{"formula": "trigonal SnGe3", "sg": "#156", "case": "Ga_Ge defect (site 3 of 9), 1 in 27", "xc": "WC", "remark": "doubtful: it includes the strain energy of another functional's geometry", "substitution energy [eV]": -0.08}
{"formula": "monoclinic GeSi5", "sg": "#12", "case": "Ga_Ge defect, 1 in 6", "xc": "PET-MAD-S 1.6 (machine-learned potential)", "substitution energy [eV]": 0.23}
{"formula": "W2MoSi6", "sg": "C222", "case": "Re substituting for Mo, 1 in 4", "xc": "GGA-PBEsol", "substitution energy [eV]": 1.26}
{"formula": "trigonal Sn3Se2Te", "sg": "#164", "case": "Cl_Te defect, 1 in 4", "xc": "GGA-PBEsol", "remark": "doubtful", "substitution energy [eV]": -0.11}
{"formula": "VNbSe4", "sg": "P-6m2", "case": "Mo substituting for Nb, 1 in 4", "xc": "SevenNet-0 (machine-learned potential)", "remark": "doubtful: it includes the strain energy of another functional's geometry", "substitution energy [eV]": 0.36}
{"formula": "cubic Si5Ge3", "sg": "#215", "case": "Sb_Si defect (next to 4 Si), 1 in 40", "xc": "GGA-PBE", "substitution energy [eV]": 0.97}
{"formula": "2H-AlP", "case": "Sb_P defect, 1 in 18", "xc": "PET-OMat-S (machine-learned potential)", "substitution energy [eV]": 1.41}
{"formula": "orthorhombic Sn3Ge2SiN8", "sg": "#44", "case": "Bi_Ge defect, 1 in 4", "xc": "SevenNet-l3i5 (machine-learned potential)", "substitution energy [eV]": 2.66}